First-principles data

With r²SCAN shifted to the HSE06 gap, we obtain for Sr3CrN4 (Pnma) a calculated onset above band gap of 0.23 eV, an onset of direct absorption at 10 per μm of 3.17 eV, a direct absorption at 589 nm of 0.00 per μm and an efficiency of an ideal solar cell 0.5 μm thick by direct absorption of 5.4 %.